First-principles data

| compound | case | theory | remark | result |
|---|---|---|---|---|
| a-InGaZnO (In:Ga:Zn = 3:2:1) | O atom (bonded to 1 In, 1 Ga and 1 Zn at 1.94 to 2.03 Å), pristine structure from quench run 3 | r²SCAN | such values missed their lab check; a learned potential made the glass | C_Q(¹⁷O) 3.74 MHz; EFG tensor asymmetry 0.84 |
| monoclinic hafnium(IV) oxide | Sc–F defect pair (Sc(Hf)–F(O)), charge -1, spin 1/2, on the O site with 3 Hf at a mean 2.08 Å, about C1 symmetry, nucleus: Hf with 7 O at 2.05 to 2.24 Å, 3.39 Å from the atom with the most spin | r2SCAN on HSE06 geometries | hardly checked against measurements for such a metal; the orbital term is left out, and may be large; the isotropic part lacks core polarization | Hf-177 isotropic HFCC 14.5 MHz; axial part (A∥ − A_iso)/2 of the ¹⁷⁷Hf hyperfine tensor -0.98 MHz |